Simulation summary

We ran r2SCAN on a (10-10) slab of Al4NiPt2 (space group R-3m) (slab thickness = 3.6 Å) and found that its density of states within about 0.2 eV of the Fermi level is 0.518 states/eV per atom.
When a (110) slab of ZrScP2 (space group P4/mmm) (slab thickness = 5.2 Å) is calculated with HSE12s, the density of states within about 0.2 eV of the Fermi level is 0.283 states/eV per atom.
When tungsten diboride (space group R-3m) is calculated with r2SCAN, the density of states within about 0.2 eV of the Fermi level is 0.125 states/eV per atom.
We ran rev-vdW-DF2 on a (100) slab of Ga2BaSi2 (space group Cmcm) (slab thickness = 8.5 Å) and found that its density of states within about 0.2 eV of the Fermi level is 0.251 states/eV per atom.